Simulation summary

Ru grown on Ru(10-15) by thermal ALD from alternating Ru(C6H6)(chd) and H2 pulses (doses: 10 Pa for 2 s then 100 Pa for 10 s, with 5 s purges, chd: 1,3-cyclohexadiene) was studied in a mean-field microkinetic model on RPBE//rev-vdW-DF2 (worse than guessing on published processes) (remark: this model missed its lab check; every site acts as a step edge in the model; the precursor already loosens a ligand as it lands; the model has no sink for the precursor's carbon, so any that stays limits growth; self-limited growth, with solid C favoured), where its net Ru growth per cycle (300 °C) equals 3.0 atoms/nm² and its net Ru growth per cycle (400 °C) equals 1.3 atoms/nm².

Within DD-PBE0, a-InGaZnO (In:Ga:Zn = 5:1:6) with one O atom replaced by F (at an O site originally bonded to Zn at 1.97 Å, In at 2.05 Å, In at 2.12 Å, Zn at 2.33 Å, Fermi level at the conduction band minimum, against ½F2 and ½O2) (remark: a learned potential made the glass; not checked against measurements; one site in one model; includes a lasting rearrangement of the glass) is found to have a formation energy (charge -1) of 0.99 eV.

the gas-phase dissociative electron attachment e⁻ + C2HF3 → CHF=CF⁻ + F (parent molecule: trifluoroethylene) was studied in r2SCAN-D4//ωB97X-D3(BJ) (remark: not checked against measurements), where its thermochemical threshold energy at 0 K equals 3.56 eV.

Within ωB97M-V/SMD//B3LYP-D4, the aqueous oxidation of the Si-Si bond of Si(GeH3)2(OH)-SiH3 (a cluster model of SiGe) by peracetic acid (3 further explicit waters, etchant at 1 mol/L, multistep oxidation) (remark: this method missed its lab check) is found to have a Gibbs energy of the reactant complex relative to the separated reactants (25 °C) of 17.4 kJ/mol, a Gibbs energy of the first transition state relative to the separated reactants (Si-O forms and 2 H transfers, 25 °C) of 80.7 kJ/mol, a Gibbs energy of the intermediate relative to the separated reactants (adduct, 25 °C) of 76.9 kJ/mol, a Gibbs energy of the second transition state relative to the separated reactants (Si-O forms, Si-Si breaks and O-O breaks, 25 °C) of 90.9 kJ/mol and a Gibbs energy of the product complex relative to the separated reactants (25 °C) of -505.5 kJ/mol.